Computed values

Formula & Case & Method & Remark & Result \\
\hline
amorphous HfO2 with 6.7 OH per nm² & reaction Hf(NMe2)4 → HfC8H24N4(H)* (in which the surface's O-H bond parts, with what it took from the surface in brackets; Hf(NMe2)4 = tetrakis(dimethylamido)hafnium) at a full inhibitor layer of butyl(dimethylamino)dimethylsilane (bound by SiMe2(nBu)(NMe2) + H* → SiC6H15* + C2H7N; 2.5 per nm²), 1.19 nm² cell, gas at 10 Pa & transition-state theory on r2SCAN+rVV10 & not checked against measurements; one patch of a glass that a learned potential made; with estimated vibrations & kB T² d ln k/dT for the reaction from the adsorbed state at 250 °C 1.32 eV; lg(A/s⁻¹) for the forward reaction of the adsorbed reactant, T = 250 °C 9.9; log10 of the rate constant from the adsorbed state in s⁻¹ at 250 °C -2.8; log10(forward TOF / s⁻¹) at 250 °C, without the back reaction -11.9 \\
clean Cu(111) & reaction [C8H17O3P]H* + Ru(EtCp)2 → [C8H17O3P]Ru(EtCp)* + EtCpH (Ru(EtCp)2 = bis(ethylcyclopentadienyl)ruthenium) at a full inhibitor layer of octylphosphonic acid (bound by OctPO3H2 → PC8H18O3* + ½ H2; 5.4 per nm²), less one molecule per cell,, 1.48 nm² surface unit cell, gas-phase pressure of 10 Pa & transition-state theory on r2SCAN+rVV10 & not checked against measurements; from a constrained structure, not a true saddle; the reference layer relaxed to a lower form; with estimated vibrations & lg(A/s⁻¹) for the forward reaction of the adsorbed reactant, T = 250 °C 13.9; log10 of the rate constant from the adsorbed state in s⁻¹ at 250 °C -56.1 \\
clean TiN(100) surface & reaction [C6H6N]* + Ru(cymene)(chd) → [C6H6N]Ru(cymene)* + chd (Ru(cymene)(chd) = (1,3-cyclohexadiene)(p-cymene)ruthenium) at a full inhibitor layer of aniline (bound by aniline → C6H6N* + ½ H2; 4.5 per nm²), less one molecule per cell,, 1.78 nm² surface unit cell & rev-vdW-DF2//r2SCAN+rVV10 & not checked against measurements; a spectator ligand has slipped on or left its metal; an unconfirmed saddle & apparent activation energy relative to the separated reactants 1.98 eV \\
clean W(110) & reaction [C3H5O]* + Hf(NMe2)4 → NMe2* + [C3H5O]Hf(NMe2)3 (Hf(NMe2)4 = tetrakis(dimethylamido)hafnium) at a full inhibitor layer of acetone (bound by acetone → C3H5O* + ½ H2; 4.7 per nm²), 1.48 nm² surface unit cell & r2SCAN+rVV10 & not checked against measurements & apparent activation energy relative to the separated reactants 1.12 eV; ΔE‡ (from the adsorbed state) 1.92 eV; ΔEr for forming the adsorbed products from the non-interacting reactants -0.25 eV; reaction energy including product desorption, relative to the separated reactants 0.70 eV \\